Computed values

Task: estimate the r²SCAN on HSE06 geometries result for Si-site vanadium neighboring Si-site Al in 4H-silicon carbide [P63mc] (4H polytype, charge -1, spin 1/2, on the hexagonal site of Si and the quasi-cubic site of Si, about Cs symmetry, nucleus: C with 3 Si at 1.87 Å and 1 V at 1.97 Å, 1.97 Å from the atom with the most spin, mean of 2 alike) (remark: in a test radical the isotropic part was over 25% off the all-electron value).
Answer: isotropic ¹³C hyperfine coupling constant -15.1 MHz and dipolar part of the ¹³C hyperfine interaction, (A∥ − A_iso)/2 0.83 MHz